compound & case & functional & d_min(W–O), q = +3 [Å] & distance of the W atom from the lattice site, charge +3 [Å] & d_min(W–O), q = +2 [Å] & distance of the W atom from the lattice site, charge +2 [Å] & d_min(W–O), q = +1 [Å] & distance of the W atom from the lattice site, charge +1 [Å] \\
\hline
rhombohedral yttrium oxyfluoride & W substitutional on Y (W(Y)) & DFT-HSE06 & 1.79 & 0.27 & 1.82 & 0.23 & 1.96 & 0.16 \\